{"formula": "BaSrAg₂P₂", "sg": "#164", "xc": "r2SCAN + spin-orbit coupling", "remark": "The undoped crystal's own electrons and holes change the coefficient by 10 μV/K or more up to 10¹⁹ per cm³ at 600 K and up to 10¹⁹ at 900 K, and the second set's often at heavier doping and lower temperature too. Those values hang on the gap, and on giving electrons and holes the same relaxation time. r2SCAN usually makes a gap too narrow. HSE06 gives these bands a gap of 0.72 eV", "undoped Seebeck coefficient with scattering by density of states (300 K) [μV/K]": 625, "undoped Seebeck coefficient with scattering by density of states (600 K) [μV/K]": 333, "undoped Seebeck coefficient with scattering by density of states (900 K) [μV/K]": 236}
{"formula": "trigonal Se", "sg": "P3121", "xc": "HSE06 + spin-orbit coupling", "undoped Seebeck coefficient with scattering by density of states (900 K) [μV/K]": -736}
{"formula": "HfCuGe", "sg": "#139", "xc": "HSE06 + spin-orbit coupling", "undoped Seebeck coefficient with scattering by density of states (300 K) [μV/K]": -6, "undoped Seebeck coefficient with scattering by density of states (600 K) [μV/K]": -11, "undoped Seebeck coefficient with scattering by density of states (900 K) [μV/K]": -16}
{"formula": "TmCuSn", "sg": "#194", "xc": "r2SCAN + spin-orbit coupling", "remark": "The undoped crystal's own electrons and holes change the coefficient by 10 μV/K or more up to 10²¹ per cm³ at 300 K, up to 10²¹ at 600 K and up to 10²¹ at 900 K, and the second set's often at heavier doping and lower temperature too. Those values, of which some even have their sign reversed, hang on the overlap, and on giving electrons and holes the same relaxation time. r2SCAN can close a real gap. In the DFT code and without spin-orbit coupling, HSE06 gives these bands no gap", "undoped Seebeck coefficient with scattering by density of states (300 K) [μV/K]": 5, "undoped Seebeck coefficient with scattering by density of states (600 K) [μV/K]": 8, "undoped Seebeck coefficient with scattering by density of states (900 K) [μV/K]": 9}
{"formula": "bismuth oxysulfide", "sg": "#58", "xc": "HSE06 + spin-orbit coupling", "undoped Seebeck coefficient with scattering by density of states (900 K) [μV/K]": -681}
{"formula": "K₂CuAs", "sg": "#63", "xc": "r2SCAN + spin-orbit coupling", "remark": "The undoped crystal's own electrons and holes change the coefficient by 10 μV/K or more up to 10¹⁸ per cm³ at 900 K, and the second set's often at heavier doping and lower temperature too. Those values hang on the gap, and on giving electrons and holes the same relaxation time. r2SCAN usually makes a gap too narrow. HSE06 gives these bands a gap of 1.87 eV", "undoped Seebeck coefficient with scattering by density of states (900 K) [μV/K]": -760}
{"formula": "NH₄AgMoS₄", "sg": "#82", "xc": "r2SCAN + spin-orbit coupling", "remark": "The undoped crystal's own electrons and holes change the coefficient by 10 μV/K or more up to 10¹⁸ per cm³ at 900 K, and the second set's often at heavier doping and lower temperature too. Those values hang on the gap, and on giving electrons and holes the same relaxation time. r2SCAN usually makes a gap too narrow. HSE06 gives these bands a gap of 2.02 eV", "undoped Seebeck coefficient with scattering by density of states (900 K) [μV/K]": -84}
{"formula": "MgAgAs-type ErNiSb", "xc": "HSE06 hybrid DFT", "undoped Seebeck coefficient with scattering by density of states (300 K) [μV/K]": 624, "undoped Seebeck coefficient with scattering by density of states (600 K) [μV/K]": 322, "undoped Seebeck coefficient with scattering by density of states (900 K) [μV/K]": 216}
{"formula": "1T-platinum disulfide", "xc": "HSE06 + spin-orbit coupling", "undoped Seebeck coefficient with scattering by density of states (600 K) [μV/K]": -495, "undoped Seebeck coefficient with scattering by density of states (900 K) [μV/K]": -156}
{"formula": "2H-silver cobalt oxide", "xc": "r2SCAN+U + spin-orbit coupling", "undoped Seebeck coefficient with scattering by density of states (900 K) [μV/K]": -923}
{"formula": "Ba₂Ag₂HfSe₅", "sg": "#12", "xc": "r2SCAN + spin-orbit coupling", "remark": "The undoped crystal's own electrons and holes change the coefficient by 10 μV/K or more up to 10¹⁸ per cm³ at 600 K and up to 10¹⁹ at 900 K, and the second set's often at heavier doping and lower temperature too. Those values, of which some even have their sign reversed, hang on the gap, and on giving electrons and holes the same relaxation time. r2SCAN usually makes a gap too narrow. HSE06 gives these bands a gap of 0.85 eV", "undoped Seebeck coefficient with scattering by density of states (300 K) [μV/K]": 254, "undoped Seebeck coefficient with scattering by density of states (600 K) [μV/K]": 94, "undoped Seebeck coefficient with scattering by density of states (900 K) [μV/K]": 6}
{"formula": "BaCu₂S₂", "sg": "#62", "xc": "r2SCAN + spin-orbit coupling", "undoped Seebeck coefficient with scattering by density of states (900 K) [μV/K]": -137}